Calculated properties

## SrCdPI (space group Pmm2), In at the Cd position, 1 in 8
SevenNet-0 (machine-learned potential) results
substitutional energy: 0.08 eV

## WMoSe4 (space group P-3m1), Sb at the Se position (site 2 of 4), 1 in 24
PBE+D3(BJ) results
substitutional energy: 2.17 eV

## GaVC2 (space group P3m1), Hg substituting for Ga (4-fold site), 1 in 8
r²SCAN results
substitutional energy: 2.71 eV

## body-centered cubic rubidium, substitutional K, 1 in 32
SevenNet-l3i5 (machine-learned potential) results
substitutional energy: 0.00 eV

## Hf2S3Se (space group P3m1), P at the S position (site 3 of 3), 1 in 12
r2SCAN+D3(BJ) results
remark: doubtful
substitutional energy: 2.81 eV

## Ge3Si7 (space group Cm), Sn at the Ge position (site 1 of 3), 1 in 9
PET-OMat-S (machine-learned potential) results
substitutional energy: 0.47 eV

## Ga3Al3P5As (space group P1), Pb at the Al position (next to 2 As and 2 P), 1 in 6
MACE-MPA-0 (machine-learned potential) results
substitutional energy: 2.24 eV

## Hf2Te3S3, I at the Te position (site 3 of 3) in a sheet, under +1% of biaxial strain in its plane, 1 in 12
r²SCAN results
remark: doubtful: it includes the strain energy of another functional's geometry
substitutional energy: -0.01 eV